Calculated properties

CdHg2S3 (100) (Cmc2_1, No. 36), 12.4 Å thin film by HISS+SOC → calculated electronic band gap 2.38 eV
Cr3GeC (Cmcm, No. 63), neutral C-on-Ge antisite (CGe), 30-atom host supercell by DFT-PBEsol → DOS near EF (about ±0.4 eV) 0.964 states/eV per atom, spin polarisation in the vicinity of the Fermi level 6.83 %, net magnetic moment of the simulation cell (spin only) 4.26 Bohr magnetons, maximum site-projected spin moment 1.128 Bohr magnetons
HfTa2Se6 (C2/m), sheet, 1 layer by DFT-r2SCAN → WF 4.95 eV
Pt3TeS5 (Cm, No. 8), two-dimensional structure, number of layers: 2 by r2SCAN+rVV10 (remark: doubtful) → VBM depth below vacuum 4.93 eV
MnFe3Se4 (P-42m, No. 111), substitutional As on the Se site (AsSe), sublattice concentration 1/16 by DFT-PBEsol → a-axis lattice constant 5.326 Å, c lattice constant 5.271 Å, average distance from the dopant site to its 4 nearest neighbors 2.306 Å, change in cell volume per atom -0.634 %
tetragonal SrHfO3 (I4/mcm), Co substituting for Hf, 1 in 6 by DFT-r2SCAN → calculated widest band gap in the vicinity of the Fermi level 1.790 eV, calculated ε(lowest unoccupied) − ε(highest occupied) 0.184 eV [measured: undoped SrHfO3 (cubic perovskite, Pm-3m): band gap 6.1 eV]
BeAg2SnS4 (I-42m, No. 121) by DFT-HSE06 → calculated electronic band gap 1.51 eV
orthorhombic cobalt diselenide (Pnnm, No. 58), substitutional Al on the Co site (AlCo), sublattice concentration 1/8 by optPBE-vdW (remark: doubtful: it includes the strain energy of another functional's geometry) → substitutional energy -0.45 eV
BaY2S3 (P-3m1), (10-10) surface, 10.3 Å film by DFT-r2SCAN → DOS near EF (about ±0.2 eV) 0.444 states/eV per atom
YScIn4N6 (C2/m, No. 12) by DFT-r2SCAN → average distance from Sc to its 6 nearest neighbors 2.298 Å, average distance from Y to its 6 nearest neighbors 2.385 Å
Ta2PTe7I2 (P1, No. 1), two dopants in close proximity by rVV10 → pairwise interaction energy ΔE_int (positive = repulsive) -0.438 eV
RhAsP (001) (P2_1, No. 4), 13.7 Å thin film by DFT-PBEsol → specific surface energy 1.27 J/m^2
Ba2Zr3O8 (110) (C2/m, No. 12), 5.7 Å thin film by SG4 (remark: doubtful: it includes the strain energy of another functional's geometry) → specific surface energy 0.83 J/m^2
Pd5Ag (110) (P4/mmm, No. 123), 11.7 Å thin film by DFT-HSE06 (remark: doubtful) → DOS near EF (about ±0.2 eV) 0.842 states/eV per atom
Ni2InSn2, (100) slab, ~9 Å thick ({100} of the parent tetragonal lattice), outermost Sn replaced by Sb by DFT-r2SCAN (remark: doubtful) → DOS near EF (about ±0.2 eV) 0.508 states/eV per atom
MgScPt (P-62m, No. 189) by DFT-HSE06 (remark: doubtful: it includes the strain energy of another functional's geometry) → ΔEf -0.98 eV atom⁻¹